Calculated properties

α-ZnCl2; r²SCAN with the gap of HSE06, with independent particles; Im(ñ) of the film at 532 nm: 0.00; refractive index n of the film at 532 nm: 1.74
LiGe2N3 (Cmc21); r²SCAN with the gap of HSE06, with independent particles; Im(ñ) of the film at 532 nm: 0.00; refractive index n of the film at 532 nm: 2.18
Ca3UN4 (I4/mmm); r²SCAN with the gap of HSE06, with independent particles; Im(ñ) of the film at 532 nm: 0.00; refractive index n of the film at 532 nm: 2.73
Zn7BaO8 (P3m1); r²SCAN with the gap of HSE06, with independent particles; Im(ñ) of the film at 532 nm: 0.00; refractive index n of the film at 532 nm: 2.11
Nb2Sb4O11 (P-1); r²SCAN with the gap of HSE06, with independent particles; Im(ñ) of the film at 532 nm: 0.00; refractive index n of the film at 532 nm: 2.38
sulvanite Cu3NbTe4 (P-43m); r²SCAN with the gap of HSE06, with independent particles; Im(ñ) of the film at 532 nm: 0.31; refractive index n of the film at 532 nm: 4.38
TiNa4O4 (P-1); r²SCAN with the gap of HSE06, with independent particles; Im(ñ) of the film at 532 nm: 0.00; refractive index n of the film at 532 nm: 1.71
gamma-TeO2 (P212121); r²SCAN with the gap of HSE06, with independent particles; Im(ñ) of the film at 532 nm: 0.00; refractive index n of the film at 532 nm: 2.14
alpha-Ge3N4; r²SCAN with the gap of HSE06, with independent particles; Im(ñ) of the film at 532 nm: 0.00; refractive index n of the film at 532 nm: 2.15